{"formula": "ZrTiSnS6", "sg": "P3m1", "case": "+1% [11-20] uniaxial strain", "xc": "r2SCAN+D3(BJ)", "volume [Å³ per atom]": 21.8}
{"formula": "In5Ga2P7", "sg": "I-4m2", "xc": "GGA-PBEsol", "theoretical band gap [eV]": 0.73}
{"formula": "CaNiGe", "sg": "P4/nmm", "xc": "MACE-MPA-0 (machine-learned potential)", "volume [Å³ per atom]": 19.7}
{"formula": "FeRh2In", "sg": "Fm-3m", "xc": "GGA-PBEsol", "remark": "without LO-TO splitting", "highest zone-center phonon [cm⁻¹]": 212}
{"formula": "BaPdZn2", "sg": "R-3m", "xc": "optB88-vdW", "lowest optical phonon at the zone centre (negative if imaginary) [cm⁻¹]": 50.49}
{"formula": "Ga5N3As2", "sg": "R3m", "xc": "r2SCAN+SOC", "remark": "doubtful: it includes the strain energy of another functional's geometry", "formation energy [eV per atom]": -0.21}
{"formula": "MgTiF6", "sg": "Fm-3m", "xc": "SOGGA", "volume [Å³ per atom]": 14.2}
{"formula": "K2Na2ThS4", "sg": "C2/m", "xc": "SevenNet-l3i5 (machine-learned potential)", "formation energy [eV per atom]": -1.51}